## Co4Ni3Cu [Pmmm, No. 47], pressurized to 2 GPa
GGA-PBE results
calculated bandgap: 0.0 eV

## HfNb2N3 [P-3m1]
GGA-PBE results
calculated bandgap: 0.0 eV